Calculated properties

Ag2HgSiSeTe3 (Cm) | GGA-PBEsol | lowest ω_opt(Γ) (< 0 if imaginary): 20.66 1/cm
MgZr2Al (P4/mmm), neutral Al vacancy, 36-atom cell | HSE | density of states within about 0.4 eV of the Fermi energy: 0.683 states/eV per atom